According to HISS, a near-interfacial O_i defect in a heterostructure of a-Al₂O₃ on bixbyite In₂O₃(001) (2.7 Å into amorphous Al₂O₃ from interface 2, bonded to 1 Al + 1 In + 1 O at charge +2 and to 2 Al + 2 In at charge -2) (remark: one site in one model; shallow levels aren't counted; includes a wider rearrangement of the stack; the defect moves or rebonds away from this site; its depth differs with its charge) has an equilibrium charge state (E_F at the VBM of bixbyite-phase In₂O₃) of 2 e and an equilibrium charge state (E_F at the CBM of bixbyite-type In₂O₃) of -2 e.